r²SCAN run on orthorhombic HfN₄Zr₂ in Imma finished: calculated least direct gap = 1.23 eV